| Crystal | Symmetry | Case | Theory | Density of states N(E) averaged over approximately E<sub>F</sub> ± 0.2 eV [states/eV per atom] | DOS spin polarization near E<sub>F</sub> [%] | max. atomic spin moment m<sub>s</sub> [μB] |
|---|---|---|---|---|---|---|
| Co<sub>6</sub>NiPt | No. 187 | - | r2SCAN | 0.535 | -52.55 | 1.906 |
| Mn2FePd3 | Cmmm | +5.4% shear strain between [100] and [001] | LAK | 0.456 | -49.92 | 3.943 |